Computed values

hybrid DFT (HSE06) run on ZrTaRu2 (P4/mmm) finished: bulk modulus K = 225 GPa
r2SCANh run on ordered Cs0.5K0.5HBr2 (I422), cell parameters taken from CsKH2Cl4 finished: computed band gap = 5.91 eV
EAM (force field) run on Ti5Ta (P-1) (remark: without LO-TO splitting) finished: top zone-centre optical mode = 284 cm^-1
PBEsol on HSE06 bands+SOC run on LiTaRuGe (F-43m) finished: electron mobility averaged over all directions at 300 K = 343.6 cm²/(V s), hole mobility μh at 300 K (averaged over directions) = 150.0 cm²/(V s)
EAM (force field) run on Ti2W (I4/mmm), biaxial ε∥ = -1.5%, (001) plane (remark: doubtful: it relaxed to a cell whose proportions differ from the given one's by over 8%; without LO-TO splitting) finished: top zone-centre optical mode = 273 cm^-1
DFT (PBEsol) run on LaLuNb2O8 (I-4) (remark: doubtful) finished: average electron effective mass = 3.49 m₀
DFT (r2SCAN) run on ScInS2 (R-3m) finished: formation enthalpy = -1.51 eV per atom
DFT (PBEsol) run on CsBaSrO6I (R3) (remark: doubtful) finished: nearest-neighbor distance averaged over all atoms = 2.129 angstrom, unit-cell parameter a = 6.104 angstrom
DFT (r2SCAN) run on ordered In0.8Al0.2Sb (I-4m2) finished: elastic stiffness c13 = 35.06 GPa, elastic stiffness c33 = 67.05 GPa, elastic stiffness c44 = 31.23 GPa, isotropic Poisson ratio (VRH) = 0.275, empirical-model Hv = 3.669 GPa, longitudinal acoustic velocity (polycrystalline average) = 3.829 km s⁻¹
DFT (PBEsol) run on In3Al2GaSb6 (P31m), biaxial ε∥ = -0.75%, (0001) plane (remark: without LO-TO splitting) finished: top zone-centre optical mode = 300 cm^-1
DFT (PBEsol) run on NbW2C2N (Amm2) finished: Debye temperature ΘD from the average sound velocity = 673.3 K
DFT (r2SCAN) run on BiGaTeO6 (P312) (remark: without LO-TO splitting) finished: top zone-centre optical mode = 705 cm^-1